Compound	Space group	System	measured	Method	Remark	E_form [eV atom⁻¹]
V₃S₂	I4/mmm, No. 139	-	-	r²SCAN+D3(BJ)	-	-0.88
Zr₃PdAl₃Si₂	P6̄2m, No. 189	-	-	vdW-DF3-opt1	-	-0.74
MgSnSbBi	R3m	-	-	r2SCAN meta-GGA	-	-0.06
GaAl₅P₅As	Cm, No. 8	-	-	WC	doubtful: it includes the strain energy of another functional's geometry	-0.54
CaIrSn	P4/nmm, No. 129	-	-	r2SCAN meta-GGA	-	-0.61
Ti₂TaWN₂	P4mm, No. 99	-	-	DFT (PBEsol)	-	-0.65
ScGe₂NbO₈	I4̄, No. 82	-	-	HSE06 hybrid DFT	-	-2.46
Nb₂AuC	P6₃/mmc, No. 194	-	-	MS-PBEl	-	-0.48
Nb₂WSi₆	C222, No. 21	-	-	HSE06 hybrid DFT	-	-0.52
Zn₆S₃Se₂Te	R3m, No. 160	-	-	vdW-DF2	doubtful: it includes the strain energy of another functional's geometry	-0.76
Zr₂GeSi₂	C2/c, No. 15	-	-	DFT (PBEsol)	-	-0.70
TiHfB2	Amm2	-	-	OFR2	-	-0.80
tetragonal Heusler FeRh₂Sn	-	-	-	HSE06 hybrid DFT	not the ground state	-0.61
beta-GaSe	P63/mmc	started as P63/mmc	GaSe (phase not stated): formation enthalpy = -146.4 kJ/mol (298 K)	HSE06+D3(BJ)	doubtful: it includes the strain energy of another functional's geometry	-0.67
LiSr₂CuAs₂	P6̄m2, No. 187	-	-	PET-MAD-S 1.6 (machine-learned potential)	-	-1.08
NaMnSe₂	I4̄m2, No. 119	-	-	SCAN+rVV10	-	-0.82